DFT results

- B4 zinc(II) oxide, oxygen monovacancy adjacent to a sulfur-for-oxygen substitution (VO–SO), charge +2, atom: Zn with 2 O at 1.87 Å and 1 S at 2.21 Å, 2.2 Å from the defect: r²SCAN ΔSCF (remark: such values missed their lab check, which had only other elements) core-level Zn 2p binding-energy shift (relative to the perfect crystal) 1.80 eV, initial-state part of the Zn 2p shift (relative to the perfect crystal) 2.35 eV, final-state (screening) part of the Zn 2p shift (relative to the perfect crystal) -0.55 eV
- a-InGaZnO4 (cooling rate 3 K/ps), Zn atom (with a share of the trapped electrons; neighbours O at 2.01, 2.01 and 2.01 Å; nearest metal In at 2.57 Å; 4.3 Å from the defect) at interstitial H (charge -1; as a hydroxyl; nearest metals Ga at 2.4 Å, In at 2.4 Å, Zn at 2.4 Å, In at 2.7 Å and Ga at 3.4 Å): r²SCAN ΔSCF (remark: not checked against measurements; a learned potential made the glass; metals trap two of the electrons, and in HSE06 such forms are almost never as stable as charge +1; includes a lasting rearrangement of the glass; without the cell's charged background, about 0.2 eV higher per unit of positive charge) core-level Zn 2p binding-energy shift (relative to its element's mean in the defect-free film) 0.05 eV
- amorphous Al2O3 on amorphous In3GaZn2O8, Zn atom (bonded to 3 O at 1.86 to 2.05 Å; 2.5 Å from the defect's centre; 1.9 Å into the amorphous In3GaZn2O8 from the interface) at an O vacancy with added F (charge +1; 2.6 Å into the amorphous In3GaZn2O8 from the interface) in a stack: HSE06 ΔSCF (remark: atoms' shifts narrowly missed their lab check; one small model of the interface) core-level Zn 2p binding-energy shift (relative to the same atom without the defect) 0.72 eV
- amorphous indium zinc oxide with an atomic In:Zn ratio of 1:3, Zn atom (neighbours O at 1.98, 2.06, 2.08 and 2.32 Å; H at 1.71 Å; nearest metal Zn at 2.82 Å; 1.71 Å from the defect) at interstitial H (charge -1; as H on metal; nearest metals Zn at 1.7 Å, Zn at 1.8 Å, In at 2.7 Å, Zn at 2.7 Å and Zn at 2.9 Å): r²SCAN ΔSCF (remark: not checked against measurements; a learned potential made the glass; usually not the lowest form at this charge; without the cell's charged background, about 0.2 eV higher per unit of positive charge) core-level Zn 2p binding-energy shift (relative to its element's mean in the defect-free film) 0.13 eV
- amorphous In-Ga-Zn oxide (In:Ga:Zn = 1:1:4), Zn atom (neighbours O at 1.91, 1.96 and 2.02 Å; H at 1.65 Å; nearest metal Zn at 3.01 Å; 1.65 Å from the defect) at an O vacancy holding two H (charge 0; as two H on metals; the missing O was bonded to 4 Zn; nearest metals Zn at 1.9 Å, Zn at 2.0 Å, Zn at 2.1 Å, Zn at 2.1 Å and Zn at 3.7 Å): LAK ΔSCF on r²SCAN geometries (remark: not checked against measurements; a learned potential made the glass; includes a lasting rearrangement of the glass) core-level Zn 2p binding-energy shift (relative to its element's mean in the defect-free film) -0.22 eV
- a-InGaZnO (In:Ga:Zn = 2:1:1), Zn atom (with a share of the trapped electrons; neighbours O at 1.92 and 1.95 Å; nearest metal Ga at 2.45 Å; 1.55 Å from the defect) at an O vacancy (charge 0; the missing O was bonded to 1 In, 1 Ga and 1 Zn; nearest metals Zn at 1.5 Å, Ga at 1.7 Å, In at 2.1 Å, Ga at 2.9 Å and Zn at 3.5 Å): r²SCAN ΔSCF (remark: not checked against measurements; a learned potential made the glass) core-level Zn 2p binding-energy shift (relative to its element's mean in the defect-free film) 0.50 eV
- a-InGaZnO (In:Ga:Zn = 2:1:2), Zn atom (with a share of the trapped electrons; neighbours O at 1.94, 1.99 and 2.17 Å; nearest metal In at 2.54 Å; 3.84 Å from the defect) at interstitial H (charge -1; as a hydroxyl; nearest metals Zn at 2.4 Å, In at 2.5 Å, Zn at 2.7 Å, Zn at 2.7 Å and In at 2.9 Å): LAK ΔSCF on r²SCAN geometries (remark: not checked against measurements; a learned potential made the glass; metals trap two of the electrons, and in HSE06 such forms are almost never as stable as charge +1; includes a lasting rearrangement of the glass; without the cell's charged background, about 0.2 eV higher per unit of positive charge) core-level Zn 2p binding-energy shift (relative to its element's mean in the defect-free film) -0.18 eV
- a-InGaZnO (In:Ga:Zn = 1:3:2), Zn atom (neighbours O at 1.90, 1.92, 1.93 and 2.14 Å; nearest metal Zn at 2.84 Å; 2.73 Å from the defect) at interstitial H (charge +1; as a hydroxyl; nearest metals Ga at 2.5 Å, Zn at 2.7 Å, In at 2.8 Å, Ga at 3.4 Å and Ga at 3.4 Å): HSE06 ΔSCF on r²SCAN geometries (remark: not checked against measurements; a learned potential made the glass; without the cell's charged background, about 0.2 eV higher per unit of positive charge) core-level Zn 2p binding-energy shift (relative to its element's mean in the defect-free film) 0.28 eV
- a-InGaZnO (In:Ga:Zn = 1:1:2), Zn atom (with a share of the trapped electrons; neighbours O at 1.97, 2.00 and 2.01 Å; nearest metal In at 2.53 Å; 2.34 Å from the defect) at an O vacancy holding one H (charge -1; as H on metal; the missing O was bonded to 1 In, 1 Ga and 2 Zn; nearest metals Zn at 2.1 Å, In at 2.3 Å, Zn at 2.3 Å, Ga at 2.5 Å and Ga at 3.4 Å): HSE06 ΔSCF on r²SCAN geometries (remark: not checked against measurements; a learned potential made the glass; metals trap two of the electrons, and in HSE06 such forms are almost never as stable as charge +1; includes a lasting rearrangement of the glass; without the cell's charged background, about 0.2 eV higher per unit of positive charge) core-level Zn 2p binding-energy shift (relative to its element's mean in the defect-free film) 0.12 eV
- amorphous In-Ga-Zn oxide (In:Ga:Zn = 3:1:1), Zn atom (neighbours O at 1.92, 1.98 and 2.00 Å; H at 1.68 Å; nearest metal In at 2.79 Å; 1.68 Å from the defect) at interstitial H (charge -1; as H on metal; nearest metals Zn at 1.7 Å, In at 1.9 Å, Zn at 2.5 Å, Ga at 3.0 Å and In at 3.1 Å): r²SCAN ΔSCF (remark: not checked against measurements; a learned potential made the glass; usually not the lowest form at this charge; without the cell's charged background, about 0.2 eV higher per unit of positive charge) core-level Zn 2p binding-energy shift (relative to its element's mean in the defect-free film) 0.20 eV
- amorphous In-Zn oxide (In:Zn = 1:1), Zn atom (neighbours O at 1.92, 1.95 and 2.06 Å; H at 1.73 Å; nearest metal Zn at 2.83 Å; 1.73 Å from the defect) at an O vacancy holding one H (charge +1; as H on metal; the missing O was bonded to 3 In and 1 Zn; nearest metals Zn at 2.0 Å, In at 2.2 Å, In at 2.2 Å, In at 2.7 Å and Zn at 3.3 Å): r²SCAN ΔSCF (remark: not checked against measurements; a learned potential made the glass; without the cell's charged background, about 0.2 eV higher per unit of positive charge) core-level Zn 2p binding-energy shift (relative to its element's mean in the defect-free film) 0.31 eV
- a-SiO2/a-InGaZnO4 stack, Zn atom (bonded to 5 O at 1.99 to 2.18 Å; 2.0 Å into the amorphous InGaZnO4 from the interface) in a stack: PBEsol ΔSCF on HSE06 geometries (remark: atoms' shifts narrowly missed their lab check; one small model of the interface) core-level Zn 2p binding-energy shift (relative to the mean line inside the amorphous InGaZnO4) 0.28 eV, initial-state part of the Zn 2p shift (relative to the mean line inside the amorphous InGaZnO4) 0.00 eV, final-state (screening) part of the Zn 2p shift (relative to the mean line inside the amorphous InGaZnO4) 0.28 eV